DFT results

Compound & Symmetry & System & Method & Remark & Density of states N(E) averaged over approximately EF ± 0.4 eV [states/eV per atom] \\
\hline
TiCr3Al2C2 & P3m1, trigonal & - & PBEsol & - & 0.683 \\
MoSiC2 & P63mc & Ta substituting for Mo, 12.5% Ta & r2SCAN & doubtful: the average over energy may be far from the value at the Fermi level itself, and can even change the other way & 0.392 \\